DFT results

crystal  space group  case  theory  remark  result
Bi3GaO6 (bismuth gallium oxide)  Cmc2_1  -  HSE06  -  calculated band-gap energy 3.61 eV
Ba-Sc-Ru compound BaSc4Ru4  I4/mmm  -  r2SCAN  -  compression modulus 100 GPa
RbKLi2O2 (rubidium potassium lithium oxide)  Pcca  -  r2SCAN+rVV10  -  cell volume per atom 15.1 Å³ per atom
BaCa8Ga9Ta3Si6O42  C2  -  r2SCANh  -  density ρ 4.76 g cm⁻³; decomposition energy (negative if stable) 7 meV atom⁻¹
O48Sn15TaTcZr7(011) surface  P1  -  r2SCAN  -  surface energy 1.17 J m-2
Cs2BaO2 (cesium barium oxide)  R-3m  (0001) slab  band alignment in G0W0 (on r2SCAN's bands)  -  quasiparticle ionisation energy (IE) from G_0W_0 2.51 eV; G0W0 electron affinity of the most stable surface -0.12 eV
Ba3Bi3O8  P-1  -  r2SCAN+U  -  shear modulus of elasticity 35 GPa; Young's modulus E 92 GPa
Ca9Cl4Cu8O16Y  Cmmm  -  r2SCAN+rVV10  -  Wulff-averaged surface energy 0.55 J m-2; percentage of total facet area from the dominant form in the equilibrium morphology 71 %; crystal elongation from the Wulff construction 1
orthorhombic nickel germanide(001) surface  Pnma  spin-unpolarized  r2SCAN  -  WF 4.55 eV
Al12CuLi8Na3O24  P-3m1  -  HSE06  -  density ρ 3.68 g cm⁻³; decomposition energy (negative if stable) 35 meV atom⁻¹
K2W7S16 (potassium tungsten sulfide)  Pc  -  HSE06  -  calculated band-gap energy 2.32 eV
LiN3  C2/m  -  r2SCAN  -  total magnetic moment per atom 0.00 Bohr magnetons per atom
La3Ge5 (lanthanum germanide)  P-62m  -  r2SCAN  -  average energy of a set of vacancies 0.83 eV
Fe6AlTe3 (iron aluminum telluride)  Cmcm  -  r2SCAN  -  largest site-resolved magnetic moment 3.00 Bohr magnetons; magnetization 1.03 T; absolute value of the spin polarization at E_F 57 %; energy by which FM order is favored over the best competing order 5 meV per magnetic atom
Nb2AuC (niobium gold carbide)  Cmcm  -  r2SCAN  -  compression modulus 215 GPa
beta-silver gallium oxide  -  neutral O vacancy (V_O), O-rich  r2SCAN  -  E_form 3.05 eV
Ta3Re4Al  I4/mmm  (101) surface  PBEsol  -  surface energy 3.47 J m-2
HgZnCl4  I222  -  r2SCAN+rVV10  -  density ρ 4.28 g cm⁻³; decomposition energy (negative if stable) 68 meV atom⁻¹; cohesive energy 2.32 eV atom⁻¹
CaTe2O5  P21/c  (001) surface  r2SCAN  -  surface energy 0.46 J m-2
Sc-Ni-Pt compound Sc3NiPt2  P-3m1  (10-12) slab, spin-unpolarized  r2SCAN  -  surface energy 1.34 J m-2
GaSc3Si2TeZr  Cmcm  -  r2SCAN  -  shear modulus of elasticity 48 GPa; Young's modulus E 115 GPa
Ir2Zn2Sb  Pcca  (001) surface  r2SCAN  perhaps lowered by a distortion  surface energy 1.23 J m-2
B31GeP32  P-43m  -  r2SCAN+rVV10  -  cell volume per atom 11.8 Å³ per atom
Rb2LaSb4O12F  R-3  (0001) surface  r2SCAN+rVV10  -  surface energy 0.17 J m-2